Computed values

Compound, Symmetry, System, Method, Remark, Substitution energy [eV]
AlAsGa₃Sb₃, #1, "tellurium incorporated on the antimony sublattice (site 2 of 3), site fraction 1/12", DFT (PBEsol), doubtful, 0.15